Within DD-r²SCAN, the complex formed by a F interstitial defect and an As substitutional (F_i–As_Si) in diamond cubic elemental silicon in Fd-3m (total magnetic moment 0 μB for q = +2 and 1 μB for q = +1) (remark: one charge is never the lowest (negative U); the pair isn't bound at some charges; such values missed their lab check) is found to have an emission width at 0 K (electron capture at charge +2) of 0.09 eV and an emission width at 0 K (hole capture at charge +1) of 0.20 eV. Mg on Si's site next to Si on C's site in 4H-SiC in P63mc (on the hexagonal site of Si and the quasi-cubic site of C, net spin 2 μB at charge +2 and 1 μB at charge +1, in a metastable form at charge +2) was studied in HISS (remark: it has rearranged away from the named sites; one charge is never the lowest (negative U); such values missed their lab check), where its emission width at 0 K (electron capture at charge +2) equals 0.41 eV.